DFT results

Calculations on CH3CH2CHC adsorbed on Mo/Si-terminated tetragonal MoSi2(110) with rev-vdW-DF2 yield a minimum adsorbate–surface C–Si distance of 1.88 Å, a minimum adsorbate–surface C–Mo distance of 2.29 Å and a longest C–C bond in the adsorbed species of 1.53 Å.